Simulation summary

Co-Al compound CoAl4 [R-3m] by EAM (force field) => shear modulus (Hill average) 35.10 GPa, Young's modulus (Hill average) 91.72 GPa, elastic constant C11 152.6 GPa, elastic constant C12 68.32 GPa, elastic constant C13 51.88 GPa, elastic constant C33 91.99 GPa
Cu2HgIn2Se3S2 [Cm] by PBEsol => shear modulus (Hill average) 21.63 GPa, Young's modulus (Hill average) 58.37 GPa, highest zone-centre vibration of the computed cell 312.3 cm⁻¹, energy of mixing from Cu2HgIn2S5 and Cu2HgIn2Se5 in the Cm structure 0.187 meV/atom, Poisson's ratio (Hill average) 0.349, longitudinal speed of sound in a polycrystal 3.922 km/s
YAg3P (yttrium silver phosphide) [P4mm] by PET-OMat-S (machine-learned potential) => shear modulus (Hill average) 36.70 GPa, Young's modulus (Hill average) 94.71 GPa, elastic constant C11 135.0 GPa, elastic constant C12 81.50 GPa, elastic constant C13 37.79 GPa, elastic constant C33 109.7 GPa
Au-Cu-Ag compound Au3CuAg2 [C2/m] by PET-MAD-S 1.6 (machine-learned potential) => shear modulus (Hill average) 29.52 GPa, Young's modulus (Hill average) 81.49 GPa, highest zone-centre vibration of the computed cell 170.6 cm⁻¹, energy of mixing from AuCu and AuAg in the P4/mmm structure 33.95 meV/atom, Poisson's ratio (Hill average) 0.380, longitudinal speed of sound in a polycrystal 3.244 km/s
GaAlSb2 [P2/m] by PBEsol => shear modulus (Hill average) 25.89 GPa, Young's modulus (Hill average) 66.20 GPa, Poisson's ratio (Hill average) 0.278, Vickers hardness (empirical estimate) 3.910 GPa, longitudinal speed of sound in a polycrystal 4.188 km/s, transverse speed of sound in a polycrystal 2.321 km/s; vs observed: Al0.5Ga0.5Sb (alloy, F-43m): Knoop hardness 335 kgf/mm² (polycrystal)
InVO4 [Cmcm] by PBEsol => shear modulus (Hill average) 41.65 GPa, Young's modulus (Hill average) 106.8 GPa, Poisson's ratio (Hill average) 0.282, longitudinal speed of sound in a polycrystal 5.421 km/s, transverse speed of sound in a polycrystal 2.985 km/s
ordered Mg0.75Hg0.25S0.75Te0.25 [Pmm2] by PBEsol => shear modulus (Hill average) 14.40 GPa, Young's modulus (Hill average) 39.48 GPa, Poisson's ratio (Hill average) 0.371, longitudinal speed of sound in a polycrystal 4.152 km/s, transverse speed of sound in a polycrystal 1.881 km/s
WMoTaC3 (tungsten molybdenum tantalum carbide) [P-6] by PET-OMat-S (machine-learned potential) => shear modulus (Hill average) 207.3 GPa, Young's modulus (Hill average) 514.0 GPa, elastic constant C11 580.3 GPa, elastic constant C12 180.3 GPa, elastic constant C13 168.8 GPa, elastic constant C33 791.4 GPa
PbSi7 (lead silicide) [Cmm2] by PET-OMAD-S (machine-learned potential) => shear modulus (Hill average) 30.56 GPa, Young's modulus (Hill average) 79.95 GPa, Poisson's ratio (Hill average) 0.308, longitudinal speed of sound in a polycrystal 5.532 km/s, transverse speed of sound in a polycrystal 2.912 km/s, elastic Debye temperature 339.6 K
Ga7P2As2Sb3 [R3m] by PET-OMat-S (machine-learned potential) => shear modulus (Hill average) 33.02 GPa, Young's modulus (Hill average) 82.24 GPa, elastic constant C11 101.4 GPa, elastic constant C12 32.21 GPa, elastic constant C13 25.71 GPa, elastic constant C33 114.6 GPa
K-Li-Bi compound K2LiBi [Cmcm] by MACE-MPA-0 (machine-learned potential) => shear modulus (Hill average) 6.61 GPa, Young's modulus (Hill average) 16.82 GPa, highest zone-centre vibration of the computed cell 403.6 cm⁻¹, Poisson's ratio (Hill average) 0.273, longitudinal speed of sound in a polycrystal 2.561 km/s, transverse speed of sound in a polycrystal 1.432 km/s
KSbTe2 [C2/c] by PBEsol => shear modulus (Hill average) 5.47 GPa, Young's modulus (Hill average) 14.23 GPa, Poisson's ratio (Hill average) 0.301, longitudinal speed of sound in a polycrystal 2.065 km/s, transverse speed of sound in a polycrystal 1.101 km/s
B1 CsI by r2SCAN => shear modulus (Hill average) 4.37 GPa, Young's modulus (Hill average) 11.39 GPa, energy relative to the CsCl type structure 4.17 meV/atom, Poisson's ratio (Hill average) 0.303, longitudinal speed of sound in a polycrystal 2.059 km/s; vs observed: CsI (CsCl type, Pm-3m): shear modulus 7.3 GPa, longitudinal speed of sound 2.225 km/s (286 K, Hill average of single-crystal elastic constants, ultrasonic pulse); CsI (Pm-3m): Young's modulus 18 GPa; CsI (cubic, Pm-3m): Poisson's ratio 0.27 (polycrystal, 293 K)
Rh-Pt-Al compound RhPtAl2 [Cmmm] by SevenNet-0 (machine-learned potential) (remark: doubtful: it relaxed to a cell whose proportions differ from the given one's by over 8%) => shear modulus (Hill average) 25.45 GPa, Young's modulus (Hill average) 73.12 GPa, Poisson's ratio (Hill average) 0.436, longitudinal speed of sound in a polycrystal 4.661 km/s, transverse speed of sound in a polycrystal 1.566 km/s, elastic Debye temperature 219.7 K
KCuO (potassium copper oxide) [Cmcm] by PBEsol => shear modulus (Hill average) 10.02 GPa, Young's modulus (Hill average) 26.92 GPa, Poisson's ratio (Hill average) 0.344, longitudinal speed of sound in a polycrystal 3.670 km/s, transverse speed of sound in a polycrystal 1.792 km/s
LaZn2InGe (lanthanum zinc indium germanide) [Imm2] by PET-MAD-S 1.6 (machine-learned potential) (remark: doubtful: the cell is unstable against strain in DFT) => shear modulus (Hill average) 30.48 GPa, Young's modulus (Hill average) 80.69 GPa, Poisson's ratio (Hill average) 0.324, longitudinal speed of sound in a polycrystal 4.026 km/s, transverse speed of sound in a polycrystal 2.056 km/s, elastic Debye temperature 248.4 K